Calculations on the point defect V(Zn)⁰ (next to 10 Zn) in triclinic ZrPdZn₁₁ (P1̄) (26 atoms/cell) with DFT-PBEsol yield a density of states within about 0.4 eV of the Fermi energy of 0.366 states/eV per atom.
Calculations on Rh4GaAl3 (P4/mmm) with DFT-PBEsol yield a density of states within about 0.4 eV of the Fermi energy of 0.370 states/eV per atom.